{"formula": "Ta4GaC3", "sg": "P63/mmc", "xc": "r²SCAN", "bulk modulus [GPa]": 254}
{"formula": "Hf6PtBi2", "sg": "P-62m", "xc": "r²SCAN", "formation energy per atom [eV per atom]": -0.45}
{"formula": "Ca2GaSbO6", "sg": "P2_1/c, no. 14", "case": "(001)-oriented surface", "xc": "r²SCAN", "surface energy γ [J m-2]": 1.43}
{"formula": "body-centered tetragonal tin", "sg": "I4/mmm, no. 139", "case": "(101)-oriented surface", "xc": "r²SCAN", "surface energy γ [J m-2]": 0.33, "measured": "Sn (I41/amd): mean surface energy = 0.69 J/m²"}